Calculations on a tetragonal Mo2 Rh1 Ti2(110) slab (I4/mmm, tetragonal) (t$_{film}$ = 6.6 Å) with HSE06 (remark: doubtful: it includes the strain energy of another functional's geometry) yield a surface energy γ of 2.76 J m-2.

With PBEsol, we obtain for monoclinic Au1 La1 S2 (Pc, monoclinic) a calculated widest gap in the density of states around E$_{F}$ of 1.551 eV and a calculated HOMO-LUMO energy gap ΔE$_{HL}$ of 1.551 eV.

With PBEsol, we obtain for a thin film exposing the (100) face of Mo1 Nb8 V2 (≈8-Å-thick layer with the outermost V substituted by W, indices in the ordered crystal's lattice basis) (remark: doubtful) a N(E) within ~0.2 eV of E$_{F}$ of 0.984 states/eV per atom.

With r2SCAN, we obtain for orthorhombic Al7 Co2 Cu2 Ni3 (Amm2, orthorhombic) a N(E) within ~0.4 eV of E$_{F}$ of 0.369 states/eV per atom.